According to r2SCAN, an InAgTi(100) slab (C2/m) (thickness t = 7.1 Å) has a mean nearest-neighbour (NN) spacing of 2.853 Å, a vertical distance between the film's topmost and bottommost nuclei of 5.143 Å and a shortest interatomic distance of 2.790 Å. At the r2SCAN level, an IrScO₄(001) slab (P2₁/c) (thickness t = 10.5 Å) shows a mean nearest-neighbour (NN) spacing of 1.939 Å, a vertical distance between the film's topmost and bottommost nuclei of 9.604 Å and a shortest interatomic distance of 1.828 Å. According to HSE06, a MnCaF₆(010) slab (C2/m) (thickness t = 14.3 Å) has a mean nearest-neighbour (NN) spacing of 1.849 Å, a vertical distance between the film's topmost and bottommost nuclei of 14.05 Å and a shortest interatomic distance of 1.728 Å. According to r2SCAN, an ordered ScP₀.₅As₀.₅(112̄0) slab (R3̄m) (thickness t = 3.8 Å) has a mean nearest-neighbour (NN) spacing of 2.516 Å, a vertical distance between the film's topmost and bottommost nuclei of 2.291 Å and a shortest interatomic distance of 2.491 Å. According to PBEsol, an IrNb(001) slab (Pmma) (thickness t = 9.6 Å) has a mean nearest-neighbour (NN) spacing of 2.704 Å, a vertical distance between the film's topmost and bottommost nuclei of 8.708 Å and a shortest interatomic distance of 2.676 Å. At the PBEsol level, the (001) surface of InCdBr3 (Pnma) (15.1 Å film) shows a mean nearest-neighbour (NN) spacing of 2.806 Å, a vertical distance between the film's topmost and bottommost nuclei of 14.04 Å and a shortest interatomic distance of 2.661 Å. According to HSE06, an α-Zr₂N₂S(112̄0) slab (thickness t = 5.4 Å) has a mean nearest-neighbour (NN) spacing of 2.192 Å, a vertical distance between the film's topmost and bottommost nuclei of 3.748 Å and a shortest interatomic distance of 2.023 Å. According to r2SCAN, a Pt₂LaGe(100) slab (Pnma) (thickness t = 7.6 Å) has a mean nearest-neighbour (NN) spacing of 2.593 Å, a vertical distance between the film's topmost and bottommost nuclei of 6.276 Å and a shortest interatomic distance of 2.460 Å. According to r2SCAN, a Cu₃Sr₂O₅(100) slab (Cmmm) (thickness t = 3.9 Å) has a mean nearest-neighbour (NN) spacing of 1.985 Å, a vertical distance between the film's topmost and bottommost nuclei of 2.761 Å and a shortest interatomic distance of 1.842 Å. According to PBEsol, the (10-10) surface of IrNi5 (P-62m) (11.3 Å film) has a mean nearest-neighbour (NN) spacing of 2.432 Å, a vertical distance between the film's topmost and bottommost nuclei of 9.795 Å and a shortest interatomic distance of 2.398 Å. At the r2SCAN level, a CdSb₂(0001) slab (P3̄m1) (thickness t = 5.5 Å) shows a mean nearest-neighbour (NN) spacing of 2.813 Å, a vertical distance between the film's topmost and bottommost nuclei of 2.849 Å and a shortest interatomic distance of 2.813 Å. According to r2SCAN, a Sn₂Ge₃C(100) slab (Imm2) (thickness t = 9.7 Å) has a mean nearest-neighbour (NN) spacing of 2.193 Å, a vertical distance between the film's topmost and bottommost nuclei of 8.827 Å and a shortest interatomic distance of 1.871 Å. According to r2SCAN, a Rh₅V(010) slab (Cmmm) (thickness t = 11.2 Å) has a mean nearest-neighbour (NN) spacing of 2.575 Å, a vertical distance between the film's topmost and bottommost nuclei of 9.183 Å and a shortest interatomic distance of 2.523 Å. According to r2SCAN, a Sn₂AgNi₃Sb(010) slab (Cm) (thickness t = 4.1 Å) has a mean nearest-neighbour (NN) spacing of 2.501 Å, a vertical distance between the film's topmost and bottommost nuclei of 2.965 Å and a shortest interatomic distance of 2.447 Å. At the r2SCAN level, a RuCr₃(110) slab (P4/mmm) (thickness t = 6.0 Å) (remark: doubtful) shows a mean nearest-neighbour (NN) spacing of 2.550 Å, a vertical distance between the film's topmost and bottommost nuclei of 4.369 Å and a shortest interatomic distance of 2.521 Å. At the r2SCAN level, a fcc Ru(110) slab (thickness t = 12.0 Å) shows a mean nearest-neighbour (NN) spacing of 2.590 Å, a vertical distance between the film's topmost and bottommost nuclei of 10.41 Å and a shortest interatomic distance of 2.537 Å. According to r2SCAN, the (110) surface of Mg4Au5Al (P4/mmm) (9.2 Å film) has a mean nearest-neighbour (NN) spacing of 2.756 Å, a vertical distance between the film's topmost and bottommost nuclei of 7.022 Å and a shortest interatomic distance of 2.658 Å. According to HSE06, the (100) surface of Zn5STe4 (Imm2) (8.4 Å film) has a mean nearest-neighbour (NN) spacing of 2.493 Å, a vertical distance between the film's topmost and bottommost nuclei of 6.945 Å and a shortest interatomic distance of 2.282 Å. At the PBEsol level, the (110) surface of Fe2CoAl (F-43m) (8.0 Å film) shows a mean nearest-neighbour (NN) spacing of 2.389 Å, a vertical distance between the film's topmost and bottommost nuclei of 6.302 Å and a shortest interatomic distance of 2.358 Å. According to r2SCAN, the (11-20) surface of LaAu2AgAl2 (P-3m1) (11.0 Å film) has a mean nearest-neighbour (NN) spacing of 2.708 Å, a vertical distance between the film's topmost and bottommost nuclei of 8.932 Å and a shortest interatomic distance of 2.542 Å. According to PBEsol, a (10-11) film of ZrGe2O6 (about 12 Å thick (on the ordered crystal's own axes), with Se for the outermost O) has a mean nearest-neighbour (NN) spacing of 1.905 Å, a thickness t measured between outermost atomic centres of 13.00 Å and a separation between a replacement atom and the closest atom in the rest of the thin film of 2.352 Å. According to r2SCAN, the (10-10) surface of Fe3Pt (P63/mmc) (11.2 Å film) has a mean nearest-neighbour (NN) spacing of 2.534 Å, a vertical distance between the film's topmost and bottommost nuclei of 9.796 Å and a shortest interatomic distance of 2.506 Å. According to PBEsol, a slab model of the (0001) surface of Nb₂Ta₂Hf (ca. 10 Å thick, in the ordered crystal's own setting, outermost Ta sites occupied by V) has a mean nearest-neighbour (NN) spacing of 2.632 Å, a thickness t measured between outermost atomic centres of 7.555 Å and a separation between a replacement atom and the closest atom in the rest of the thin film of 2.439 Å. At the HSE06 level, the (11-20) surface of RbK3Na2As2 (P3m1) (5.3 Å film) shows a mean nearest-neighbour (NN) spacing of 3.133 Å, a vertical distance between the film's topmost and bottommost nuclei of 3.551 Å and a shortest interatomic distance of 2.785 Å.